First-principles data

Compound; Symmetry; System; Functional; Volume [Å³ per atom]
InCuTiCl6; P312; -0.75% biaxial strain in the (0001) plane; r2SCAN; 26.2
Zr₅S₆Te₄; P3m1; -; r2SCAN+D3(BJ); 25.9
CaGe2P2; R-3m; -; rev-vdW-DF2; 20.8
Sn₂Ag₂YCa; P3̄m1; -; SOGGA; 23.3